Computed values

At the r2SCAN+rVV10 level, C₃₂H₂₈N₂O₆S₂ (space group P1̄) shows an effective mass mn* for electrons 2° away from [101] of 2.3 m_e and an effective mass mn* for electrons 7° away from [11̄1̄] of 17 m_e. At the r2SCAN+rVV10 level, C16H36N4NiO4P2S4 (space group P-1) shows an effective electron mass in the b direction of 1.8 m_e.